Simulation summary

Within rev-vdW-DF2, OSiTe$_{3}$ [Cm] is found to have a mass density of 5.440 g/cm³, a mean nearest-neighbour distance of 2.436 Å, an a of 15.21 Å, a length of lattice vector b of 3.690 Å, a length of lattice vector c of 9.697 Å and a cell angle beta (conventional cell) of 106.8 deg. Cu$_{2}$FeS$_{4}$Sn [Fmm2] was studied in DFT-PBEsol, where its magnetization M equals 0.0 μB per atom.